Computed values

[r2SCAN + spin-orbit coupling] Co4Pt [I4/m]: magnetocrystalline anisotropy constant = -0.48 MJ/m³, magneto-crystalline anisotropy energy E_MCA = -0.045 meV per magnetic atom
[r2SCAN + spin-orbit coupling] chromium nitride Cr8N [P42/mnm, no. 136]: magnetocrystalline anisotropy constant = 0.16 MJ/m³, magneto-crystalline anisotropy energy E_MCA = 0.013 meV per magnetic atom
[r2SCAN + spin-orbit coupling] vanadium sulfide VS [P-6m2, no. 187]: magnetocrystalline anisotropy constant = 0.030 MJ/m³, magneto-crystalline anisotropy energy E_MCA = 0.0050 meV per magnetic atom
[r2SCAN + spin-orbit coupling] Ca2MnNi4Ge3 [P-4m2]: magnetocrystalline anisotropy constant = 0.038 MJ/m³, magneto-crystalline anisotropy energy E_MCA = 0.038 meV per magnetic atom
[r2SCAN + spin-orbit coupling] VCo5Pt6 [Immm]: magnetocrystalline anisotropy constant = 2.64 MJ/m³, magneto-crystalline anisotropy energy E_MCA = 0.45 meV per magnetic atom, μ₀H_a = 9.2 T, magnetic hardness parameter κ = 2.52, theoretical (BH)_max = 104 kJ/m³
[r2SCAN + spin-orbit coupling] Y-Co-Al compound Y2Co15Al2 [R-3m, no. 166]: magnetocrystalline anisotropy constant = 0.35 MJ/m³, magneto-crystalline anisotropy energy E_MCA = 0.035 meV per magnetic atom, μ₀H_a = 0.78 T, magnetic hardness parameter κ = 0.59, theoretical (BH)_max = 247 kJ/m³
[r2SCAN + spin-orbit coupling] Fe-Pd-Ag-Au compound FePdAgAu [P4mm, no. 99]: magnetocrystalline anisotropy constant = -1.20 MJ/m³, magneto-crystalline anisotropy energy E_MCA = -0.46 meV per magnetic atom
[r2SCAN + spin-orbit coupling] Cr-Ni-Rh compound CrNi2Rh5 [I4/mmm, no. 139]: magnetocrystalline anisotropy constant = 1.24 MJ/m³, magneto-crystalline anisotropy energy E_MCA = 0.27 meV per magnetic atom